Simulation summary

compound & case & functional & remark & result \\
\hline
alpha-cristobalite SiO$_2$ (101) surface carrying 4.9 × 10¹⁴ single silanols/cm² & band of the O-H stretch of weakly hydrogen-bonded OH bonded to Si (2 modes per cell) at the reacting site before the step O-H* + SiMe3Cl → O-SiMe2Cl* + CH4, lateral cell size 1.6 nm² & rev-vdW-DF2 & such values missed their lab check in r2SCAN+rVV10 & mean harmonic wavenumber weighted by IR intensity 3539 cm⁻¹ \\
otherwise H-passivated (110) surface of Si & band of the bend of SiH bonded to Si (mixed with the bend of SiH bonded to three Si; one mode per cell) at the reacting site after the step SiH2Cl* → SiH* + HCl(g) (at two bonded surface atoms (Si-SiH2Cl and Si-H)), lateral cell size 1.3 nm² & rev-vdW-DF2 & the product may have lower forms & harmonic vibrational frequency 605 cm⁻¹ \\